Computed values

| formula | symmetry | functional | B0 [GPa] |
|---|---|---|---|
| Na2CoGeO4 | Pmn21 | r²SCAN+U | 80 |
| Ni2IrSb6 | P-31m | r2SCAN | 108 |
| ClHYb | P4/nmm, No. 129 | r2SCAN | 49 |
| CaPtAu | Imma | r2SCAN | 121 |
| FeIrO4 (iron iridium oxide) | I41md, No. 109 | r²SCAN+U | 225 |
| La2NSe | R-3m | r2SCAN | 95 |
| SbSc4Te3 | Cmmm, No. 65 | r²SCAN+rVV10 | 69 |
| AsCuGeHf | P4/nmm, No. 129 | r2SCAN | 130 |
| Er2Ni3Si5 (erbium nickel silicide) | Ibam, No. 72 | r2SCAN | 148 |
| TiTaMnRu | P4mm | r2SCAN | 237 |
| MgIr6Si4 (magnesium iridium silicide) | P-6m2, No. 187 | r2SCAN | 255 |
| intermetallic Co2RhGa4 | I4/mmm, No. 139 | r2SCAN | 154 |